Simulation summary

HfO(NO3)2 (hafnyl nitrate) [Pbcn]; r²SCAN+rVV10; density 4.50 g/cm³; energy above competing phases 31 meV/atom; cohesive energy 4.92 eV/atom
CuSi2 [P-3m1]; r2SCAN; density 3.90 g/cm³; energy above competing phases 190 meV/atom; cohesive energy 4.25 eV/atom; states at Fermi level 0.26 per eV per atom
SnGe2 [P-1]; r2SCAN; density 5.47 g/cm³; energy above competing phases 29 meV/atom; cohesive energy 3.64 eV/atom; states at Fermi level 0.00 per eV per atom
Ba2FeCrO5 [Imma]; r²SCAN+U; density 5.92 g/cm³; energy above competing phases 20 meV/atom
ZrNb2O7 [P21/c]; r²SCAN+rVV10; density 5.46 g/cm³; energy above competing phases 18 meV/atom; cohesive energy 7.12 eV/atom
IrAsS3 [Pnma]; r²SCAN+rVV10; density 5.65 g/cm³; energy above competing phases 27 meV/atom; cohesive energy 4.38 eV/atom
LaYSiS5 [P21/c]; r²SCAN+rVV10; density 3.90 g/cm³; energy above competing phases 42 meV/atom; cohesive energy 5.43 eV/atom
IrSbTe4 [P-1]; r²SCAN+rVV10; density 7.75 g/cm³; energy above competing phases 136 meV/atom; cohesive energy 3.51 eV/atom
MnGaN2 [I-42d]; r2SCAN; density 5.52 g/cm³; energy above competing phases 193 meV/atom; cohesive energy 4.32 eV/atom; states at Fermi level 0.15 per eV per atom
MgGe2Bi2 [P3]; r²SCAN+rVV10; density 6.96 g/cm³; energy above competing phases 78 meV/atom; cohesive energy 3.03 eV/atom; states at Fermi level 0.18 per eV per atom
YVS3 [C2/m]; r²SCAN+rVV10; density 3.71 g/cm³; cohesive energy 5.43 eV/atom
K3BaNb4O12 [Im-3m]; r2SCAN; density 5.21 g/cm³; energy above competing phases 0 meV/atom; cohesive energy 6.10 eV/atom; states at Fermi level 0.15 per eV per atom
Cu2Ge2MoTe5 [P-1]; r²SCAN+rVV10; density 6.46 g/cm³; energy above competing phases 72 meV/atom; cohesive energy 3.58 eV/atom; states at Fermi level 0.14 per eV per atom
Sr4Y4Mn2Fe2GaZr3O24 [Cc]; r2SCAN; density 5.64 g/cm³; cohesive energy 6.26 eV/atom
Sr2GeTcO6 [Fm-3m]; r2SCAN; density 6.23 g/cm³; energy above competing phases 63 meV/atom; cohesive energy 5.49 eV/atom
Sr8YV3O16 [I4/m]; r²SCAN+U; density 5.04 g/cm³; energy above competing phases 42 meV/atom
Li3FeN2 (lithium iron nitride) [Ibam]; r2SCAN; density 3.16 g/cm³; energy above competing phases -75 meV/atom; cohesive energy 3.73 eV/atom
YSc3O6 [R3]; r2SCAN; density 4.32 g/cm³; energy above competing phases 48 meV/atom; cohesive energy 7.14 eV/atom
BaSr2MoSe6 [P1]; r2SCAN; density 4.86 g/cm³; energy above competing phases 77 meV/atom; cohesive energy 4.23 eV/atom
GeSe2 (germanium diselenide) [P42/nmc], non-spin-polarized; r²SCAN+rVV10; density 4.99 g/cm³; cohesive energy 3.43 eV/atom [lab value: GeSe2 (orthorhombic): density = 4.345 g/cm³; GeSe2 (phase not stated): cohesive energy = 3.14 eV per atom (heats of formation)]
Pb2PoS [P63/mmc]; r²SCAN+rVV10; density 8.69 g/cm³; energy above competing phases 92 meV/atom; cohesive energy 3.34 eV/atom
Y4O5 [C2/m]; r²SCAN+rVV10; density 5.29 g/cm³; energy above competing phases 43 meV/atom; cohesive energy 7.10 eV/atom; states at Fermi level 0.05 per eV per atom
Pd2PtCuHg2 [P4mm]; r2SCAN; density 15.01 g/cm³; energy above competing phases 31 meV/atom; cohesive energy 3.30 eV/atom; states at Fermi level 0.29 per eV per atom
Mn2Au2Te [Cmcm]; r²SCAN+rVV10; density 9.73 g/cm³; energy above competing phases 229 meV/atom; cohesive energy 3.59 eV/atom; states at Fermi level 0.26 per eV per atom